N on O's site near the interface of amorphous SiO2 on amorphous InGaZnO4 (model 2), 3.5 Å into the amorphous InGaZnO4 from interface 1 by DFT-HSE06 (remark: one site in one model; a metastable level; the glass itself may hold the carrier; the defect moves or rebonds away from this site; an unsure charge correction; this method missed its lab check) => transition level above valence band of amorphous InGaZnO4 (+7/+6) 1.85 eV
an O vacancy with added Se near the interface of amorphous Al2O3 on amorphous InGaZnO4, 0.2 Å into the amorphous InGaZnO4 from interface 1 by DFT-HSE06 (remark: one site in one model; a metastable level; the glass itself may hold the carrier; the passivant doesn't stay bonded at the defect; includes a wider rearrangement of the stack; its depth differs with its charge; this method missed its lab check) => transition level above valence band of amorphous InGaZnO4 (+5/+4) 0.95 eV